First-principles data

## (111) surface of copper carrying 1.1 Cl per nm² on the terrace, etch step *Cu + *Cl → CuCl(g) (the Cu is an adatom, and takes Cl from the terrace), 0.88 nm² surface cell
r2SCAN+rVV10 results
Cu-Cl separation at the saddle point (bond formed in the reaction): 3.03 Å
Cu–Cl separation at the saddle point (shortest of 3 bonds broken in the reaction): 2.34 Å
length of the longest of 3 scissile Cu-Cl bonds in the transition-state geometry: 3.93 Å
lower bound on the barrier's imaginary frequency along the reaction coordinate at the transition state: 67 1/cm